First-principles data

formula & symmetry & case & theory & result \\
\hline
ZnAl2O4 spinel & - & +3.6% biaxial strain parallel to (111), zero out-of-plane strain & rigid-ion Morse (force field) & E_strained − E_unstrained 37.07 meV per atom; ⟨σ_∥⟩ (tension positive) 16.23 GPa \\
Mn3CoFe6Ni6 & I4mm & +3% uniaxial strain along [001], other dimensions held & MEAM (force field) & E_strained − E_unstrained 7.091 meV per atom; tension-positive uniaxial stress 6.387 GPa \\
PuB12 & Fm-3m & uniaxial strain ε = +2% along [001] & MACE-MPA-0 (machine-learned potential) & E_strained − E_unstrained 2.251 meV per atom; tension-positive uniaxial stress 4.657 GPa \\
UV2 & Fd-3m & uniaxial strain ε = +1.5% along [001] & MACE-MPA-0 (machine-learned potential) & E_strained − E_unstrained 0.683 meV per atom; tension-positive uniaxial stress 0.864 GPa \\
Cs3K2AgSb2 & R-3m & -3.6% biaxial strain parallel to (10-10), zero out-of-plane strain & MACE-MPA-0 (machine-learned potential) & E_strained − E_unstrained 15.30 meV per atom; ⟨σ_∥⟩ (tension positive) -1.699 GPa \\
Rh4CuAl5 & P4/mmm & (001) in-plane biaxial strain of +2.4% & PBEsol & E_strained − E_unstrained 14.31 meV per atom; ⟨σ_∥⟩ (tension positive) 6.987 GPa \\
Pb3CdTe4 & R-3m & -1.2% biaxial strain in the (0001) plane & PBEsol & E_strained − E_unstrained 1.806 meV per atom; ⟨σ_∥⟩ (tension positive) -0.771 GPa \\
Co4Ni5Pt & Amm2 & +3.6% [100]/[001] shear strain & CHGNet 0.3.0 (machine-learned potential) & E_strained − E_unstrained 3.544 meV per atom; shearing stress (τ) 2.856 GPa \\